Simulation summary

Crystal	System	Method	Remark	Cu 2p3/2 core-level binding energy relative to E$_F$ (calibrated against one experimental peak) [eV]	Cu 2p3/2 BE shift from the substrate signal [eV]
bare Cu(111)	surface Cu atom (bonded to 9 Cu, and to Hf of the adsorbate; level with the adsorbate-free surface's top heavy atom; one of 2 alike) beside intact adsorbed Hf(OtBu)4, coverage 0.67 per nm²	RPBE ΔSCF on r²SCAN+rVV10 geometries	its lab check passed, but had no case like this	932.78	-0.03